DFT results

low-cristobalite SiO2(101) with 4.9 single silanol groups per square nanometre, reaction O-Mo(NtBu)2(NMe2)* + H2O → O-Mo(NtBu)(NHtBu)(NMe2)(OH)* (addition across a double bond; following O-H* + Mo(NtBu)2(NMe2)2 → O-Mo(NtBu)2(NMe2)* + HNMe2; the grafted Mo is bonded to one O of the surface), 1.63 nm² simulation cell by rev-vdW-DF2//r2SCAN+rVV10 (remark: not checked against measurements) → transition-state energy relative to the adsorbed state 0.54 eV, saddle-point energy relative to the separated reactants -0.15 eV, reverse barrier 0.35 eV